Relaxed structures from a DFT study of these cases:
- an O vacancy with added S near the interface of amorphous HfO2 on amorphous InGaZn4O7
- an O vacancy near the interface of amorphous HfO2 on amorphous InGaZn4O7

They can include metastable forms and reference structures, such as a clean host or a free molecule. Learned potentials proposed many of the starting structures, and made any amorphous part.

A periodic cell (Ga11Hf40In11O156SZn44, charge +5, net moment 1 μB), relaxed in r2SCAN:
263
Lattice="11 0 0 0 11 0 0 0 26.5684" pbc="T T T"
O 4.428 8.521 0.112
O 10.993 7.144 0.529
O 2.962 6.424 0.613
O 9.739 9.502 0.823
In 1.419 2.547 0.87
O 6.771 8.949 0.966
Zn 7.369 7.096 1.113
O 1.94 9.979 1.106
Zn 0.091 10.816 1.192
O 6.192 5.548 1.269
Zn 2.929 8.323 1.432
Zn 5.881 1.796 1.46
O 1.214 4.495 1.47
O 5.204 10.957 1.542
In 7.993 10.498 1.603
Zn 4.432 5.951 1.956
Zn 3.349 0.086 2.123
O 10.831 1.567 2.08
Zn 10.163 7.882 2.172
O 7.788 1.448 2.252
O 2.593 1.845 2.465
O 5.334 3.291 2.52
Zn 5.561 9.116 2.577
O 8.876 4.13 2.67
Zn 6.901 4.367 2.69
Ga 9.257 2.369 2.809
O 8.423 7.264 2.783
O 4.24 7.78 2.866
Zn 1.435 5.17 3.229
O 3.419 5.415 3.575
O 0.089 6.523 3.64
O 7.043 9.975 3.594
Zn 0.961 1.871 3.749
In 3.714 3.211 3.746
O 10.267 9.212 3.869
O 3.947 10.573 3.971
In 9.037 5.711 4.116
Zn 5.747 0.232 4.379
O 9.923 1.904 4.543
O 1.703 3.532 4.465
O 2.154 8.409 4.489
Zn 8.231 8.743 4.486
O 7.072 4.899 4.603
Ga 3.538 7.059 4.55
Zn 10.138 10.968 4.716
Ga 0.384 7.973 4.754
O 5.033 2.067 5.012
O 1.251 0.34 5.105
Ga 2.7 10.063 5.161
Zn 6.372 3.376 5.488
O 8.255 7.224 5.677
O 4.918 7.299 5.821
O 10.027 4.977 5.883
Zn 1.035 4.695 5.951
Zn 9.525 3.09 6.121
Zn 6.578 6.165 6.062
O 8.848 10.392 6.05
O 2.322 6.156 6.161
O 5.944 10.813 6.38
O 0.066 7.973 6.565
Ga 1.163 1.379 6.666
O 7.734 2.434 6.726
Zn 4.676 1.323 6.758
Ga 7.636 0.514 6.872
O 5.363 4.515 6.87
Zn 5.251 8.976 6.853
O 3.199 9.514 6.891
O 0.442 3.021 7.007
Zn 4.008 5.816 7.117
In 9.43 6.586 7.333
Zn 10.123 9.582 7.327
O 2.849 1.173 7.413
Zn 1.907 7.717 7.518
O 0.121 0.254 7.707
O 7.571 5.6 8.048
O 5.22 2.062 8.511
In 6.542 3.726 8.478
O 6.16 8.37 8.513
Ga 2.599 10.482 8.492
O 7.68 0.281 8.674
O 3.461 6.918 8.664
O 9.355 8.405 8.719
Zn 0.355 3.827 8.829
O 10.609 5.602 8.777
O 1.478 9.057 8.959
Zn 3.324 2.342 9.092
Ga 0.133 0.904 9.439
Zn 5.725 0.556 9.625
O 2.222 3.909 9.564
O 4.124 10.342 9.642
In 6.653 6.54 9.686
Zn 4.458 8.415 9.668
O 1.933 0.839 9.816
O 10.224 2.463 9.764
In 7.71 9.417 9.774
O 5.274 4.947 10.115
Zn 8.329 1.454 10.237
In 3.251 5.661 10.317
In 10.876 8.914 10.306
O 7.307 3.158 10.523
Ga 10.119 5.942 10.489
O 10.061 10.873 10.452
O 7.007 0.105 11.037
O 8.319 6.133 10.987
O 4.002 2.111 11.081
O 6.299 8.141 11.084
O 0.449 7.074 11.182
Zn 2.337 3.151 11.443
Zn 5.506 3.326 11.434
O 3.747 7.483 11.415
O 8.989 8.847 11.44
In 3.165 0.177 11.551
O 10.368 4.512 11.671
Zn 10.439 2.587 11.761
Zn 8.318 4.335 11.818
O 1.533 9.884 12.024
O 2.35 4.958 12.21
Zn 2.066 8.03 12.155
Zn 9.346 10.564 12.317
Zn 7.907 7.66 12.435
O 1.143 2.094 12.488
Ga 5.087 8.158 12.578
O 4.641 10.042 12.601
O 9.143 1.481 12.696
Zn 0.569 5.709 12.81
Zn 6.433 10.845 12.841
O 4.94 3.905 13.301
O 6.403 6.891 13.47
O 6.401 1.631 13.687
O 8.045 4.069 13.742
O 3.319 1.081 13.772
Zn 3.341 4.982 13.818
Zn 0.919 10.167 13.82
O 1.703 7.271 13.866
O 7.266 9.398 13.9
O 10.076 9.527 13.885
Zn 6.304 5.011 14.042
O 10.001 6.131 13.96
Ga 8.127 2.195 14.073
Hf 1.589 1.967 14.399
Zn 10.843 7.788 14.508
O 4.487 8.294 14.453
Zn 4.028 10.307 14.568
Hf 4.79 2.254 14.741
O 0.078 3.404 14.949
O 0.575 0.56 15.215
O 2.237 9.693 15.235
O 2.93 3.195 15.268
Hf 6.331 7.85 15.438
Hf 8.668 9.87 15.377
O 8.492 1.011 15.545
Hf 8.862 5.608 15.515
O 3.401 5.755 15.529
O 8.516 7.703 15.614
S 0.515 4.675 15.695
Hf 2.756 7.715 15.725
O 4.954 0.582 15.937
O 6.807 5.815 15.881
O 5.277 3.558 16.213
O 8.297 3.719 16.313
O 0.786 7.383 16.257
O 6.854 9.579 16.482
O 10.264 9.549 16.559
O 4.865 7.547 16.82
O 1.237 4.228 16.963
Hf 1.174 10.473 16.986
Hf 3.466 4.416 17.053
Hf 8.867 2.001 17.369
O 9.699 5.911 17.382
O 2.057 1.172 17.489
Hf 5.982 0.045 17.567
Hf 6.692 4.476 17.584
O 2.592 8.889 17.57
Hf 10.458 7.791 17.704
O 10.513 0.833 17.987
O 10.134 3.326 18.217
O 2.966 6.117 18.202
O 7.873 0.365 18.339
O 7.426 2.866 18.546
O 4.942 4.375 18.542
Hf 0.91 2.396 18.564
Hf 4.06 7.891 18.559
O 8.77 8.525 18.728
O 4.972 9.826 18.718
O 0.301 9.477 18.753
O 2.56 3.634 18.939
O 7.591 5.756 18.895
O 5.199 1.469 19.109
Hf 9.477 4.989 19.345
O 0.492 6.983 19.364
Hf 9.524 10.463 19.461
O 5.67 7.454 19.822
Hf 1.927 5.569 19.983
Hf 4.274 3.142 20.091
Hf 7.727 7.644 20.216
O 2.526 10.372 20.207
O 0.272 4.373 20.278
O 0.9 1.812 20.43
Hf 4.462 10.932 20.387
O 9.191 1.199 20.547
Hf 7.341 2.028 20.539
O 2.975 7.506 20.451
Hf 1.238 8.783 20.454
O 8.748 3.681 20.667
O 9.132 6.39 20.92
O 10.999 10.359 21.039
O 5.954 3.461 21.094
O 3.484 4.797 21.145
O 8.6 9.437 21.05
O 6.365 0.343 21.193
O 3.543 1.548 21.257
Hf 10.369 2.733 21.502
Hf 4.822 7.408 21.7
O 4.699 9.479 21.82
Hf 1.741 0.549 21.893
O 10.994 7.983 22.053
O 6.808 8.093 22.147
O 1.359 5.917 22.235
O 5.89 5.903 22.531
O 1.924 9.494 22.487
O 7.64 2.349 22.652
Hf 10.093 6.1 22.723
Hf 9.915 9.788 22.726
O 10.897 1.124 22.826
Hf 6.452 10.1 22.797
O 1.698 3.05 22.88
O 10.323 4.048 23.034
Hf 6.517 4.056 23.034
Hf 2.818 4.595 23.092
O 3.599 7.152 23.293
Hf 1.606 7.737 23.417
O 8.256 5.426 23.547
O 8.281 10.727 23.501
O 4.586 3.508 23.613
O 9.021 8.025 23.64
O 2.268 0.739 23.928
O 5.721 0.536 24.136
Hf 7.141 7.091 24.083
Hf 0.582 2.275 24.507
O 0.048 6.692 24.548
O 6.016 8.829 24.5
O 0.014 9.559 24.543
Hf 7.763 1.42 24.622
Zn 9.217 4.022 24.826
O 2.485 5.587 24.839
Hf 4.077 1.886 24.862
O 9.583 1.995 24.958
O 7.243 3.472 24.966
O 5.668 6.016 25.16
O 2.283 8.384 25.205
Hf 3.961 7.049 25.435
Hf 1.949 10.369 25.465
O 2.418 2.816 25.578
Hf 9.928 8.132 25.646
O 0.046 4.01 25.663
O 3.785 0.068 25.863
O 8.206 7.158 25.891
Hf 5.602 10.098 26.135
O 0.752 0.881 26.156
O 7.333 0.281 26.251
O 5.179 2.552 26.329
Zn 5.993 4.352 26.273
Hf 1.096 5.619 26.368

A periodic cell (Ga11Hf40In11O156SZn44, charge +6), relaxed in r2SCAN:
263
Lattice="11 0 0 0 11 0 0 0 26.5684" pbc="T T T"
O 4.402 8.513 0.107
O 10.997 7.128 0.517
O 2.966 6.389 0.586
O 9.736 9.491 0.834
In 1.425 2.541 0.899
O 6.745 8.945 1.004
Zn 7.361 7.099 1.137
O 1.939 9.959 1.115
Zn 0.089 10.804 1.216
O 6.188 5.55 1.279
Zn 2.927 8.3 1.444
Zn 5.872 1.802 1.497
O 1.201 4.493 1.467
In 7.99 10.489 1.625
O 5.198 10.962 1.575
Zn 4.424 5.935 1.969
O 10.827 1.56 2.092
Zn 3.34 0.075 2.153
Zn 10.166 7.867 2.174
O 7.784 1.446 2.257
O 2.588 1.836 2.491
O 5.322 3.301 2.548
Zn 5.548 9.113 2.629
O 8.87 4.131 2.677
Zn 6.898 4.368 2.7
Ga 9.251 2.37 2.818
O 8.423 7.268 2.79
O 4.224 7.769 2.872
Zn 1.413 5.171 3.231
O 3.397 5.417 3.581
O 0.083 6.54 3.642
O 7.036 9.983 3.615
Zn 0.947 1.871 3.772
In 3.696 3.219 3.77
O 10.256 9.226 3.877
O 3.942 10.558 3.993
In 9.03 5.715 4.121
Zn 5.735 0.243 4.395
O 1.682 3.541 4.472
O 2.142 8.419 4.505
Zn 8.233 8.757 4.501
O 9.912 1.91 4.556
O 7.065 4.904 4.611
Ga 3.512 7.057 4.566
Zn 10.127 10.974 4.737
Ga 0.371 7.989 4.765
O 5.011 2.068 5.031
O 1.241 0.347 5.134
Ga 2.688 10.067 5.187
Zn 6.351 3.382 5.48
O 8.245 7.234 5.678
O 4.903 7.306 5.827
O 10.017 4.986 5.885
Zn 1.024 4.706 5.964
Zn 9.514 3.101 6.129
Zn 6.564 6.177 6.057
O 8.839 10.399 6.074
O 2.308 6.172 6.171
O 5.927 10.822 6.391
O 0.052 7.995 6.577
Ga 1.144 1.39 6.691
O 7.716 2.441 6.739
Zn 4.659 1.327 6.781
Ga 7.617 0.517 6.88
O 5.332 4.52 6.865
Zn 5.233 8.984 6.855
O 3.188 9.525 6.919
O 0.431 3.036 7.026
Zn 3.991 5.833 7.132
In 9.419 6.605 7.327
O 2.829 1.181 7.442
Zn 10.115 9.598 7.36
Zn 1.883 7.737 7.542
O 0.087 0.286 7.74
O 7.552 5.613 8.024
In 6.533 3.731 8.441
O 5.201 2.071 8.534
O 6.139 8.393 8.517
Ga 2.592 10.503 8.521
O 7.646 0.279 8.687
O 10.628 5.639 8.75
O 3.444 6.939 8.684
Zn 0.346 3.853 8.844
O 9.351 8.432 8.764
O 1.456 9.093 8.98
Zn 3.306 2.361 9.107
Ga 0.127 0.95 9.465
O 2.211 3.927 9.587
In 6.625 6.571 9.648
Zn 5.714 0.575 9.666
Zn 4.441 8.437 9.68
O 4.11 10.363 9.686
O 10.192 2.498 9.78
In 7.703 9.435 9.809
O 1.918 0.866 9.854
O 5.263 4.979 10.135
Zn 8.333 1.468 10.17
In 3.238 5.687 10.34
In 10.874 8.985 10.354
O 7.279 3.153 10.469
Ga 10.132 6.008 10.451
O 10.05 10.955 10.514
O 8.321 6.191 10.917
O 7.028 0.153 11.081
O 3.975 2.116 11.102
O 6.307 8.18 11.081
O 0.465 7.116 11.168
Zn 5.476 3.33 11.387
Zn 2.303 3.157 11.46
O 3.753 7.519 11.451
O 8.999 8.925 11.492
In 3.154 0.193 11.588
O 10.352 4.543 11.607
Zn 8.305 4.352 11.653
Zn 10.363 2.612 11.798
O 1.519 9.903 12.055
O 2.327 4.98 12.216
Zn 2.065 8.048 12.188
Zn 7.948 7.648 12.396
Zn 9.32 10.662 12.365
O 1.078 2.186 12.55
Ga 5.111 8.212 12.588
O 4.659 10.091 12.661
Zn 0.548 5.721 12.759
O 9.172 1.555 12.904
Zn 6.469 10.882 12.893
O 4.854 3.861 13.269
O 6.419 6.923 13.435
O 7.975 4.178 13.576
O 3.207 1.108 13.813
O 6.42 1.667 13.759
Zn 3.279 4.981 13.841
O 9.909 6.264 13.758
Zn 0.906 10.255 13.841
Zn 6.16 5.056 13.863
O 1.689 7.262 13.894
O 7.242 9.343 13.946
O 10.076 9.568 13.937
Ga 8.103 2.304 14.247
Hf 1.487 2.069 14.464
Zn 10.834 7.814 14.472
O 4.498 8.295 14.498
Zn 4.005 10.325 14.601
Hf 4.739 2.222 14.725
O 0.043 3.647 15.056
Hf 8.745 5.447 15.127
O 2.224 9.711 15.226
O 0.551 0.604 15.292
O 2.912 3.225 15.296
Hf 6.342 7.814 15.444
Hf 8.644 9.901 15.381
O 3.427 5.776 15.537
O 8.445 0.91 15.616
O 6.779 5.731 15.708
Hf 2.748 7.729 15.712
O 8.643 7.546 15.814
O 4.962 0.553 15.935
S 0.603 4.851 15.856
O 8.254 3.47 16.013
O 5.283 3.5 16.202
O 0.737 7.669 16.284
O 10.301 5.431 16.516
O 6.878 9.512 16.516
O 10.1 9.614 16.7
O 4.956 7.46 16.856
O 1.321 4.235 17.047
Hf 1.146 10.349 17.003
Hf 3.534 4.43 17.057
Hf 8.919 1.913 17.387
Hf 6.769 4.4 17.431
Hf 10.144 7.676 17.517
O 2.698 8.875 17.549
Hf 6.011 0.014 17.557
O 2.054 1.016 17.578
O 10.546 0.77 18.075
O 10.181 3.292 18.147
O 8.183 5.71 18.19
O 2.981 6.104 18.219
O 7.885 0.354 18.381
O 7.511 2.88 18.501
O 5.086 4.451 18.514
Hf 0.97 2.338 18.593
Hf 4.124 7.855 18.555
O 0.277 9.207 18.75
O 5.023 9.802 18.741
O 8.713 8.542 18.768
O 2.674 3.564 18.893
O 0.118 6.468 19.046
O 5.256 1.473 19.085
Hf 9.633 4.922 19.359
Hf 9.567 10.414 19.434
O 5.754 7.385 19.839
Hf 1.903 5.516 19.93
Hf 4.36 3.157 20.063
O 2.554 10.387 20.236
O 0.397 4.169 20.277
O 0.944 1.73 20.448
O 2.919 7.482 20.408
Hf 7.767 7.764 20.351
Hf 4.511 10.954 20.377
Hf 1.293 8.855 20.48
O 9.229 1.182 20.558
Hf 7.406 2.026 20.553
O 8.836 3.669 20.687
O 9.011 6.335 20.918
O 0.011 10.361 21.007
O 6.03 3.504 21.072
O 3.463 4.76 21.114
O 8.617 9.467 21.092
O 6.384 0.36 21.209
O 3.601 1.576 21.243
Hf 10.43 2.689 21.541
Hf 4.833 7.401 21.705
O 4.707 9.483 21.797
Hf 1.801 0.571 21.933
O 10.998 7.97 22.004
O 1.339 5.888 22.177
O 6.789 8.128 22.203
O 5.889 5.914 22.537
O 1.903 9.504 22.511
O 7.638 2.353 22.663
Hf 10.047 6.108 22.731
Hf 9.954 9.837 22.749
O 1.644 2.98 22.849
Hf 6.423 10.136 22.844
O 10.912 1.044 22.865
Hf 6.508 4.061 23.046
O 10.309 4.073 23.021
Hf 2.768 4.548 23.052
O 3.593 7.166 23.268
Hf 1.596 7.701 23.402
O 8.278 10.73 23.506
O 4.559 3.507 23.598
O 8.236 5.437 23.577
O 9.029 8.03 23.639
O 2.305 0.737 23.965
Hf 7.136 7.113 24.123
O 5.711 0.568 24.151
O 0.038 6.683 24.528
O 6.003 8.85 24.529
Hf 7.759 1.421 24.646
Hf 0.583 2.236 24.552
O 0.01 9.564 24.562
Zn 9.22 4.015 24.816
O 2.458 5.589 24.778
Hf 4.082 1.899 24.897
O 9.586 1.982 24.964
O 7.24 3.469 24.973
O 5.664 6.017 25.165
O 2.266 8.364 25.189
Hf 3.948 7.04 25.425
Hf 1.973 10.347 25.495
O 2.409 2.832 25.59
O 0.043 3.995 25.652
Hf 9.933 8.134 25.651
O 3.791 0.082 25.902
O 8.196 7.187 25.91
O 0.765 0.864 26.177
Hf 5.594 10.091 26.186
O 7.333 0.266 26.261
Zn 6.004 4.359 26.29
O 5.183 2.567 26.359
Hf 1.097 5.601 26.354

A periodic cell (Ga11Hf40In11O156SZn44, charge +4), relaxed in r2SCAN:
263
Lattice="11 0 0 0 11 0 0 0 26.5684" pbc="T T T"
O 4.436 8.6 0.12
O 0.04 7.16 0.514
O 3.003 6.482 0.612
O 9.759 9.502 0.8
In 1.427 2.565 0.858
O 6.82 8.941 0.895
Zn 7.401 7.08 1.076
O 1.951 10.017 1.093
Zn 0.095 10.841 1.135
O 6.208 5.546 1.266
Zn 5.92 1.805 1.41
Zn 2.932 8.36 1.422
O 1.3 4.52 1.472
O 5.241 10.965 1.526
In 8.011 10.498 1.572
Zn 4.444 5.961 1.935
Zn 3.38 0.104 2.093
O 10.845 1.578 2.065
Zn 10.18 7.886 2.142
O 7.806 1.44 2.249
O 2.6 1.849 2.459
O 5.339 3.273 2.493
Zn 5.593 9.105 2.486
O 8.881 4.125 2.664
Zn 6.901 4.356 2.678
Ga 9.271 2.366 2.8
O 8.443 7.259 2.765
O 4.263 7.795 2.851
Zn 1.458 5.171 3.245
O 3.447 5.42 3.577
O 0.094 6.507 3.637
O 7.051 9.955 3.563
Zn 0.978 1.859 3.74
In 3.727 3.205 3.73
O 10.275 9.197 3.863
O 3.934 10.582 3.957
In 9.04 5.702 4.105
Zn 5.745 0.198 4.357
Zn 8.232 8.713 4.446
O 9.931 1.892 4.534
O 1.715 3.525 4.465
Ga 3.575 7.073 4.52
O 2.164 8.39 4.488
O 7.071 4.88 4.598
Ga 0.388 7.955 4.748
Zn 10.132 10.954 4.702
O 5.031 2.049 5.003
O 1.247 0.328 5.103
Ga 2.7 10.054 5.15
Zn 6.369 3.356 5.482
O 8.253 7.207 5.663
O 4.919 7.28 5.824
O 10.017 4.956 5.879
Zn 1.026 4.67 5.958
O 8.844 10.384 6.041
Zn 9.514 3.069 6.114
Zn 6.58 6.141 6.066
O 2.3 6.13 6.184
O 5.933 10.797 6.367
O 0.056 7.952 6.555
Zn 4.655 1.308 6.746
Ga 1.15 1.356 6.669
O 7.725 2.413 6.723
Ga 7.625 0.494 6.867
O 5.347 4.482 6.865
Zn 5.24 8.961 6.857
O 3.197 9.503 6.882
O 0.426 2.996 7.008
Zn 3.995 5.79 7.105
In 9.42 6.561 7.329
Zn 10.11 9.557 7.313
O 2.831 1.149 7.428
Zn 1.902 7.684 7.511
O 0.114 0.225 7.708
O 7.545 5.58 8.031
O 5.192 2.029 8.513
In 6.516 3.696 8.482
O 6.149 8.348 8.51
Ga 2.585 10.454 8.494
O 7.664 0.249 8.669
O 3.465 6.888 8.669
O 9.347 8.377 8.705
Zn 0.336 3.794 8.837
O 10.579 5.565 8.786
O 1.468 9.023 8.94
Zn 3.3 2.309 9.118
Ga 0.109 0.865 9.443
Zn 5.712 0.508 9.599
O 2.19 3.865 9.585
O 4.103 10.312 9.646
In 6.625 6.508 9.68
Zn 4.45 8.386 9.691
O 1.906 0.807 9.842
O 10.205 2.424 9.771
In 7.701 9.375 9.768
O 5.256 4.906 10.108
Zn 8.293 1.403 10.269
In 3.23 5.621 10.312
In 10.874 8.868 10.297
O 10.04 10.816 10.442
O 7.274 3.111 10.513
Ga 10.102 5.907 10.504
O 6.968 0.04 11.023
O 8.289 6.086 10.973
O 3.957 2.091 11.107
O 6.266 8.104 11.08
O 0.429 7.037 11.188
O 3.729 7.44 11.425
O 8.968 8.781 11.429
Zn 2.295 3.115 11.493
Zn 5.483 3.29 11.454
In 3.153 0.146 11.572
O 10.332 4.483 11.685
Zn 10.378 2.554 11.76
Zn 8.277 4.298 11.815
O 1.522 9.821 11.986
O 2.331 4.946 12.195
Zn 2.038 7.956 12.166
Zn 9.336 10.484 12.316
Zn 7.904 7.591 12.442
O 9.082 1.398 12.64
O 1.04 2.228 12.627
Ga 5.068 8.107 12.594
O 4.61 10.004 12.613
Zn 6.414 10.777 12.836
Zn 0.532 5.627 12.876
O 4.922 3.897 13.305
O 6.399 6.856 13.471
O 6.326 1.573 13.632
O 8.014 3.955 13.708
O 3.197 1.071 13.803
Zn 3.336 4.998 13.785
Zn 0.943 10.135 13.775
O 1.691 7.193 13.878
O 7.266 9.373 13.925
O 10.074 9.486 13.879
Ga 8.062 2.104 14.022
O 9.944 6.13 13.968
Zn 6.34 4.961 14.071
Hf 1.459 2.029 14.532
Zn 10.844 7.763 14.512
O 4.488 8.256 14.461
Zn 3.991 10.289 14.565
Hf 4.726 2.225 14.719
O 0.596 0.426 15.173
O 2.244 9.604 15.209
O 2.929 3.139 15.352
Hf 6.337 7.847 15.438
Hf 8.695 9.856 15.394
O 8.431 1.003 15.544
O 3.426 5.729 15.505
Hf 8.95 5.665 15.642
O 10.754 2.751 15.704
S 0.3 4.267 15.694
Hf 2.726 7.659 15.745
O 8.527 7.723 15.666
O 4.946 0.564 15.919
O 6.837 5.825 15.865
O 5.289 3.538 16.167
O 0.75 7.328 16.264
O 8.291 3.795 16.358
O 6.876 9.585 16.508
O 10.292 9.528 16.565
O 4.885 7.538 16.832
Hf 1.191 10.442 16.949
O 1.202 4.259 16.997
Hf 3.383 4.424 17.026
Hf 8.96 2.087 17.315
O 2.097 1.156 17.417
Hf 6.011 0.072 17.529
Hf 6.617 4.505 17.515
O 9.685 5.958 17.542
O 2.577 8.886 17.558
Hf 10.502 7.794 17.777
O 10.537 0.854 17.96
O 2.951 6.152 18.184
O 7.88 0.534 18.318
Hf 0.957 2.379 18.487
O 10.171 3.321 18.458
O 4.872 4.326 18.489
O 7.619 3.12 18.645
Hf 4.056 7.912 18.556
O 8.789 8.633 18.717
O 4.959 9.883 18.681
O 7.423 5.846 18.837
O 0.318 9.544 18.765
O 2.462 3.715 19.022
O 5.304 1.53 19.135
Hf 9.139 4.872 19.365
O 0.603 7.109 19.405
Hf 9.547 10.518 19.455
O 5.656 7.549 19.828
Hf 1.902 5.626 20.013
Hf 4.258 3.199 20.095
Hf 7.707 7.748 20.185
O 2.549 10.422 20.197
O 0.928 1.925 20.416
Hf 4.503 10.957 20.377
O 9.177 1.265 20.539
Hf 7.293 2.034 20.513
O 3.001 7.546 20.45
Hf 1.255 8.838 20.469
O 0.021 4.683 20.573
O 9.062 6.435 20.795
O 8.615 3.738 20.96
O 10.995 10.417 21.035
O 5.946 3.507 21.055
O 3.544 4.888 21.11
O 8.589 9.512 21.056
O 6.401 0.316 21.16
O 3.567 1.576 21.232
Hf 10.35 2.72 21.47
Hf 4.825 7.472 21.714
O 4.717 9.537 21.842
Hf 1.775 0.584 21.87
O 10.935 7.975 22.048
O 6.827 8.114 22.12
O 1.462 5.977 22.231
Hf 10.279 5.894 22.394
O 1.899 9.514 22.461
O 5.872 5.944 22.561
O 7.503 2.271 22.671
O 10.973 1.205 22.804
Hf 9.915 9.837 22.756
Hf 6.533 10.114 22.797
Hf 6.667 4.116 22.942
O 1.908 3.168 22.972
O 10.444 3.918 23.119
Hf 3.027 4.71 23.111
O 3.589 7.194 23.293
O 8.39 5.524 23.373
Hf 1.553 7.771 23.438
O 8.326 10.871 23.469
O 4.725 3.561 23.617
O 8.887 8.326 23.783
O 2.329 0.766 23.887
Hf 7.208 7.102 24.068
O 5.733 0.498 24.152
Hf 0.63 2.388 24.465
O 0.004 6.689 24.453
O 6.011 8.82 24.479
O 0.079 9.562 24.516
Hf 7.778 1.506 24.634
Hf 4.11 1.929 24.81
Zn 9.29 4.131 24.848
O 9.609 2.045 24.937
O 7.357 3.624 24.909
O 2.536 5.631 24.859
O 5.697 6.094 25.184
O 2.301 8.431 25.199
Hf 3.999 7.134 25.423
Hf 1.98 10.424 25.445
O 2.483 2.824 25.612
Hf 9.937 8.12 25.598
O 0.09 4.039 25.716
O 3.805 0.136 25.87
O 8.28 7.021 25.877
O 0.764 0.92 26.117
Hf 5.625 10.147 26.077
O 7.357 0.311 26.243
O 5.32 2.558 26.239
Zn 6.036 4.404 26.211
Hf 1.15 5.65 26.378
